According to one-shot HSE06 on r2SCAN+rVV10 orbitals and geometries, a free-standing (011) slab of polar orthorhombic (Pca21) ZrO₂ with 8 cation layers (polar axis c, 1×2 cell, with 1 × (OH⁻ added on the positive face and H⁺ added on the negative face) per 76 Å² cell) (remark: not checked against measurements; includes the effect of the field from its faces' net charge; the bare film is only metastable) has a ΔE_rxn per pair of charges added to the faces (clean-slab reference, H₂O consumed, exothermic if negative) of -3.193 eV.